1. Ni2Al3 (space group P-3m1, trigonal), Co substitutional on Al (Co_{Al}), Al site with multiplicity 1 and Wyckoff letter a: r2SCAN relaxation volume in a 180-site supercell -1.3 Å³, shortest defect–Ni distance 2.41 Å, QTAIM charge of the Co defect atom 0.15 e, μ_Co of the defect atom (local, > 0 if aligned with the cell moment) 1.98 Bohr magnetons
2. InGaZnO4 (space group P2/m, monoclinic), antisite Zn on the Ga sublattice next to an O vacancy defect (Zn_{Ga}–Vac_{O}), cation-ordered structure, lowest-energy configuration for each charge state: HSE06 (remark: not checked against measurements) relaxation volume for q = +1, EF at the VBM 4.5 Å³, relaxation volume ΔV_rel of the +1 charge state, Fermi energy at the conduction band edge 8.2 Å³, change in formation energy per unit tensile biaxial strain in the (001) plane for charge state +1 with the Fermi level at the valence band maximum -80 meV/%, dE_f/dε (uniaxial stress ∥ [100], tensile ε > 0, q = +1, EF = E_VBM) -46 meV/%
3. monoclinic ZrO2 (space group P21/c, monoclinic), Pt substitutional on Zr (Pt_{Zr}), global-minimum configuration found for each charge state: DD-r2SCAN (remark: not checked against measurements) relaxation volume for q = +1, EF at the VBM 1.0 Å³, relaxation volume ΔV_rel of the +1 charge state, Fermi energy at the conduction band edge 1.3 Å³
4. 4H-SiC (space group P63mc), Os on Si's site, in its lowest form at each charge: r2SCAN (remark: not checked against measurements) relaxation volume for q = -1, EF at the VBM 6.8 Å³, relaxation volume ΔV_rel of the -1 charge state, Fermi energy at the conduction band edge 6.5 Å³, change in formation energy per unit tensile biaxial strain in the (001) plane for charge state -1 with the Fermi level at the valence band maximum -105 meV/%, dE_f/dε (uniaxial stress ∥ [100], tensile ε > 0, q = -1, EF = E_VBM) -42 meV/%